Calculated properties

| formula | symmetry | case | functional | remark | specific surface energy [J/m²] |
|---|---|---|---|---|---|
| monoclinic Na2PSSe2 | C2/m, No. 12 | (100) surface | r2SCAN+rVV10 | - | 0.34 |
| tetragonal FLiMgO | P4/nmm, No. 129 | (001) surface | r²SCAN | - | 0.45 |
| tetragonal Au2Cu | I4/mmm, No. 139 | (001) surface | r²SCAN | - | 0.84 |
| orthorhombic B3HfW2 | Pnma, No. 62 | (230) surface | r²SCAN | - | 2.64 |
| Ni8In3GaN2 | P21/m | (20-1) surface, no spin | r²SCAN | - | 1.23 |
| CuGa15As15I | Cm | (010) surface | r²SCAN | - | 0.59 |
| tetragonal ordered Hf0.5Ti0.5Ga2 | I-4m2, No. 119 | (118) surface | r²SCAN | - | 1.35 |
| tetragonal Au6CdPd | I4/mmm, No. 139 | (112) surface | r²SCAN | - | 1.02 |
| tetragonal Ge2Ir2OsTi2 | I-42d, No. 122 | (111) surface | r²SCAN | may be polar | 2.23 |
| hexagonal CuSbSc | P63mc, No. 186 | (11-23) surface | GGA-PBEsol | - | 1.28 |
| HfRuTe | F-43m | (110) surface | r²SCAN | - | 1.43 |
| HfPt5Al2 | I4/mmm | (116) surface | r²SCAN | - | 1.65 |